DFT results

* CuIrTi2Zr2 [P4/mmm], 1 + 1 superlattice: r2SCAN meta-GGA DOS near E_F (about ±0.4 eV) 0.621 states/eV per atom
* hexagonal magnesium diboride: TM DOS near E_F (about ±0.4 eV) 0.225 states/eV per atom
* Pd4Ni3Mo [P-4m2]: r2SCAN+rVV10 DOS near E_F (about ±0.4 eV) 1.194 states/eV per atom
* ordered Zr2Te0.25Se0.5S0.25 [Cm], 1 + 1 superlattice: HSE12s DOS near E_F (about ±0.4 eV) 0.428 states/eV per atom